Simulation summary

Within r²SCAN+U, MoCrO₄ (I4₁md) is found to have a shear modulus of 113 GPa, a Young's modulus of 291 GPa, a negative ratio of transverse to axial strain of 0.29, a density of 5.53 g/cm^3, a bulk modulus (K) of 226 GPa and a universal elastic anisotropy (A_U) of 1.1. Within r²SCAN, YZrIn2 (P4/mmm) is found to have a shear modulus of 39.6 GPa, a Young's modulus of 102 GPa, a negative ratio of transverse to axial strain of 0.28, a density of 7.12 g/cm^3, a bulk modulus (K) of 78.3 GPa and a universal elastic anisotropy (A_U) of 1.2. Within r²SCAN, Cu₂PtNi (C2/m) is found to have a shear modulus of 74.6 GPa, a Young's modulus of 199 GPa, a negative ratio of transverse to axial strain of 0.33, a density of 12.9 g/cm^3, a bulk modulus (K) of 201 GPa and a universal elastic anisotropy (A_U) of 1.4. Within r²SCAN+rVV10, MnSb₂N₄H₈S₄ (C2/c) is found to have a shear modulus of 16.0 GPa, a Young's modulus of 40.8 GPa, a negative ratio of transverse to axial strain of 0.28, a density of 3.28 g/cm^3, a bulk modulus (K) of 28.5 GPa and a universal elastic anisotropy (A_U) of 1.1. Within r²SCAN, Ti2CrB2 (P4/mbm) is found to have a shear modulus of 180 GPa, a Young's modulus of 420 GPa, a negative ratio of transverse to axial strain of 0.16, a density of 5.23 g/cm^3, a bulk modulus (K) of 208 GPa and a universal elastic anisotropy (A_U) of 0.09. Pt₆FeNb (P4/mmm) was studied in r²SCAN, where its shear modulus equals 95.7 GPa, its Young's modulus equals 255 GPa, its negative ratio of transverse to axial strain equals 0.33, its density equals 18 g/cm^3, its bulk modulus (K) equals 256 GPa and its universal elastic anisotropy (A_U) equals 0.61. AlCoCrB₂ (Amm2) was studied in r²SCAN, where its shear modulus equals 141 GPa, its Young's modulus equals 342 GPa, its negative ratio of transverse to axial strain equals 0.21, its density equals 5.72 g/cm^3, its bulk modulus (K) equals 196 GPa and its universal elastic anisotropy (A_U) equals 0.17. InPt₂Sc (Fm3̄m) was studied in r²SCAN, where its shear modulus equals 27.5 GPa, its Young's modulus equals 78.0 GPa, its negative ratio of transverse to axial strain equals 0.42, its density equals 13 g/cm^3, its bulk modulus (K) equals 158 GPa and its universal elastic anisotropy (A_U) equals 18. Mn₁₂Mg₂P₇ (P6̄) was studied in r²SCAN, where its shear modulus equals 69.4 GPa, its Young's modulus equals 169 GPa, its negative ratio of transverse to axial strain equals 0.22, its density equals 5.50 g/cm^3, its bulk modulus (K) equals 99.6 GPa and its universal elastic anisotropy (A_U) equals 0.08. CoK₂Se₂ (Ibam) was studied in r²SCAN+rVV10, where its shear modulus equals 11.2 GPa, its Young's modulus equals 29.5 GPa, its negative ratio of transverse to axial strain equals 0.32, its density equals 3.48 g/cm^3, its bulk modulus (K) equals 27.1 GPa and its universal elastic anisotropy (A_U) equals 1.2. Pt₃ZnO₆ (Cmmm) was studied in r²SCAN, where its shear modulus equals 68.4 GPa, its Young's modulus equals 186 GPa, its negative ratio of transverse to axial strain equals 0.36, its density equals 11.1 g/cm^3, its bulk modulus (K) equals 221 GPa and its universal elastic anisotropy (A_U) equals 3.2. RhTi₃Hf₂ (R3̄m) was studied in r²SCAN, where its shear modulus equals 52.1 GPa, its Young's modulus equals 139 GPa, its negative ratio of transverse to axial strain equals 0.33, its density equals 9.30 g/cm^3, its bulk modulus (K) equals 137 GPa and its universal elastic anisotropy (A_U) equals 0.27.